DFT results

At the r2SCAN+rVV10 level, a surface Zn atom (bonded to 4 O; 1.9 Å below the adsorbate-free surface's top heavy atom) beside reacted TaCl5 (split into Cl4Ta (on In and O) and Cl (on Ga)) on amorphous InGaZnO4 surface at a coverage of 6.9 OH per nm² (coverage 0.86 × 10¹⁴ cm⁻²) (remark: one small patch, and a learned potential made the glass; the surface is metastable, as it has a lower form; other products may be lower) shows a min. Zn-O bond distance of 1.90 Å and a length of the longest zinc–oxygen bond of 2.14 Å.